| compound | space group | system | method | remark | result |
|---|---|---|---|---|---|
| Pd2 Sb1 Zr1 | P6₃/mmc | Si-for-Sb substitution, 1 of 8 replaced | HSE06 | - | DOS within ~0.4 eV of E_F 0.404 states/eV per atom |
| Ta3Nb3Pt2 | R32 | neutral Pt-on-Nb antisite, 32-atom cell | PBEsol | - | DOS within ~0.4 eV of E_F 0.930 states/eV per atom |
| Cu | Fm-3m | Mo on a lattice site, 1 of 27 replaced | WC | - | DOS within ~0.4 eV of E_F 0.483 states/eV per atom; spin polarization P close to the Fermi level -0.18 %; highest spin magnetic moment among all atomic sites 0.458 μB |
| Ni15 Sb1 Sn4 | P4/mmm | Bi-for-Sn substitution (site 1 of 2), doped with 12.5% bismuth | r2SCAN | doubtful: the average over energy may be far from the value at the Fermi level itself, and can even change the other way | DOS within ~0.4 eV of E_F 0.618 states/eV per atom |
| C1 Mo1 N4 Nb4 | P3m1 | Ta-for-Nb substitution (site 2 of 4), 1 of 16 replaced | r2SCAN+SOC | - | DOS within ~0.4 eV of E_F 0.167 states/eV per atom |
| Ir2 Nb1 W1 | Pmmm | neutral Ir antisite on the W site, simulation box of 32 atoms | HSE06 | - | DOS within ~0.4 eV of E_F 0.502 states/eV per atom |
| Ge1 La1 N1 Ni1 | P4/nmm | - | HSEsol | - | DOS within ~0.4 eV of E_F 0.345 states/eV per atom |
| Mn2 Ni9 Pd1 | P4/mmm | Fe-for-Mn substitution, doped with 25% iron | LDA | - | DOS within ~0.4 eV of E_F 1.404 states/eV per atom; spin polarization P close to the Fermi level -8.44 %; net spin magnetisation per cell 20.64 μB; highest spin magnetic moment among all atomic sites 2.872 μB |
| Pd2Ag7 | P-31m | Mg substituting for Ag (next to 10 Ag and 2 Pd), 1 in 21 | AM05 | doubtful | DOS within ~0.4 eV of E_F 0.383 states/eV per atom |
| Heusler ScPd₂Pb | - | neutral Pb antisite on the Sc site, simulation box of 32 atoms | PBEsol | - | DOS within ~0.4 eV of E_F 0.475 states/eV per atom |
| Cu1 Ga2 Ta1 | P4/mmm | Cd-for-Ga substitution, 1 of 16 replaced | PBEsol | - | DOS within ~0.4 eV of E_F 0.239 states/eV per atom |
| CeIrIn5 | P4/mmm | - | HSE12 | - | DOS within ~0.4 eV of E_F 0.272 states/eV per atom; spin polarization P close to the Fermi level -4.44 %; highest spin magnetic moment among all atomic sites 0.981 μB |